Simulation summary

Q: What does HSE12s give for an ultrathin sheet of SrH$_{2}$S$_{2}$ (bilayer, 0° twist, H atop Sr)?
A: The ionization energy is 6.01 eV.

Q: What does DFT-LDA give for an ultrathin sheet of NiTe (nickel(II) telluride) (bilayer, 180° twist, Te above subsurface Te) (remark: doubtful)?
A: The work function is 4.81 eV.

Task: estimate the GW (G₀W₀@PBEsol) result for ordered Mg$_{0.75}$Zn$_{0.25}$Se (#215).
Answer: median energy of the optical transitions 7.237 eV

Q: What does GGA-PBEsol give for GaLi$_{2}$Rh (#11)?
A: The formation energy is -0.41 eV per atom.